| compound | space group | case | functional | remark | result |
|---|---|---|---|---|---|
| wurtzite GaN | P63mc | Co on Ga's site, charge +2, no free-carrier scattering, 1e20 defects/cm³, averaged over directions | PBEsol (partly with r2SCAN force constants) + T-matrix and Boltzmann transport | the same calculation in r2SCAN missed its lab check on dopants that give free carriers; the defect's scattering is probably a little low; the change in the bonds probably reaches beyond the atoms calculated; from a small supercell, whose images affect the defect strongly | loss of lattice thermal conductivity (LTC) at 300 K 33 %; defect contribution to the thermal resistivity at 300 K 2.2 m K/kW |
| otherwise clean AlAs(110) | - | reaction AsH2C(CH3)3(g) + CH3* → AsHC(CH3)3* + CH4(g) (exchange with a surface group; the molecule's H atom bonds to the surface group's C atom, and the rest of the molecule stays on the surface) at a surface Al atom, a neighbouring As bears H, 1.36 nm² cell | HSE06-D3(BJ)//r2SCAN+rVV10 | not checked against measurements | adsorption energy before reaction, E(adsorbed) − E(separated) -1.56 eV; reaction energy from separated reactants to separated products -0.92 eV; ΔE_rxn from the separated reactants to the separated products, at the most favourable site found -1.02 eV; reaction energy ΔE, separated reactants → adsorbed products (before desorption) -1.23 eV; desorption energy of the gas-phase product 0.31 eV |
| reaction Ni(Me-amd)2* → Ni(Me-amd)* + Me-amd* on Al/Ni-terminated NiAl(110) precovered with 1.8 CH3CH(CH2)CH3 per nm² | - | 1.64 nm² cell, Me-amd: N,N'-dimethylacetamidinate | harmonic transition-state theory on rev-vdW-DF2 | this method missed its lab check on clean surfaces' barriers; may be too fast, as any rise to the separated fragments isn't counted | 200 °C forward rate constant, log10(k/s⁻¹) 5.9; 300 °C forward rate constant, log10(k/s⁻¹) 7.4; 400 °C forward rate constant, log10(k/s⁻¹) 8.4; log10 of the reactive sticking probability at 300 °C, assuming no blocking by the layer 0.0 |
| third intermediate in the aqueous cleavage of the Si-N bond of SiF3-N(SiH3)2 (a cluster model of silicon nitride) by water | - | 4 further explicit waters, in pure water, associative path; at this point: adduct | ωB97M-V/SMD//B3LYP-D4 | - | Wiberg bond order between the central Si and the leaving N 0.42; net atomic charge of the silicon centre from intrinsic atomic orbitals 1.99 e; leaving-nitrogen IAO charge -1.11 e; Wiberg bond order (WBO) of the new silicon–oxygen bond 0.74 |